Calculated properties

* gaseous SeHCl, name: chlorohydridoselenium: G0W0@ωB97X-D3(BJ)//ωB97X-D3(BJ) binding energy of occupied level 1 (counted from the highest, with levels of like energy grouped) 9.5 eV, binding energy of occupied level 2 (counted from the highest, with levels of like energy grouped) 11.8 eV, binding energy of occupied level 3 (counted from the highest, with levels of like energy grouped) 12.8 eV, binding energy of occupied level 4 (counted from the highest, with levels of like energy grouped) 13.6 eV, binding energy of occupied level 5 (counted from the highest, with levels of like energy grouped) 15.0 eV